Calculated properties

Calculations on an In atom (neighbours O at 2.05, 2.12, 2.14 and 2.22 Å; nearest metal Zn at 3.01 Å; 1.94 Å from the defect) with the most spin in its sphere at an O vacancy (charge +1; the missing O was bonded to 3 In; nearest metals In at 1.9 Å, In at 2.0 Å, In at 2.2 Å, Zn at 3.1 Å and In at 3.2 Å) in amorphous InGaZnO4 with HSE06 on r²SCAN geometries (remark: not checked against measurements; a learned potential made the glass; it may ionize in a larger cell; this method's Ga and In couplings were 30 to 70% too small in two measured radicals; the isotropic part lacks core polarization; this form is never the stable one in HSE06) yield an isotropic ¹¹⁵In hyperfine coupling of 3091 MHz, a principal ¹¹⁵In hyperfine value (smallest in size) of 3020 MHz, a principal ¹¹⁵In hyperfine value (middle in size) of 3025 MHz and a principal ¹¹⁵In hyperfine value (largest in size) of 3228 MHz.